compound, symmetry, theory, result
BaGeSi3O9, No. 188, r²SCAN shifted to the HSE06 gap, direct absorption edge (α = 1 μm⁻¹) 7.36 eV; computed optical absorption onset relative to Eg 1.36 eV; direct absorption edge (α = 10 μm⁻¹) 7.90 eV; optical absorption coefficient for vertical transitions at a wavelength of 589 nm 0.00 per μm; theoretical maximum power conversion efficiency of a 0.5 μm thick solar cell from direct absorption 0.0 %
Sr2Ni4SnSi, No. 164, DFT (r2SCAN), cell volume per atom 20.0 Å³/atom
Ag3Ga, No. 59, DFT (r2SCAN), N(EF) 0.31 per eV per atom
Rb3Cu2F6, No. 139, r²SCAN+U, plasma energy ħω_p 1.36 eV; RMS Fermi velocity 2.65 ×10⁵ m/s; electrical resistivity times electron MFP 70.9 ×10⁻¹⁶ Ω m²; lowest plasma frequency ωp 0.00 eV; ħω_p (max) 1.67 eV; ρ × λ (best axis) 47.2 ×10⁻¹⁶ Ω m²